Computed values

- Sn in Al28Ga20N48 at +2% strain: HSE (32% exact exchange) ΔE vs. unstrained binaries 17 meV per cation
- Al48N48 doped with oxygen: HSE (32% exact exchange) ΔE vs. unstrained binaries 0 meV per cation